Formula	Space group	System	Functional	Remark	Result
(100)-oriented Hg2CdSeTe2 surface	Cmc21	6.7 Å thick film	r2SCAN+SOC	doubtful: it includes the strain energy of another functional's geometry	specific surface energy 0.14 J/m^2
ScSbSe2Te	-	2D sheet	AM05	doubtful	conduction band minimum below the vacuum level 3.72 eV